WC-type zirconium monotelluride, (11$\bar{2}$0) facet | r²SCAN | work function 3.65 eV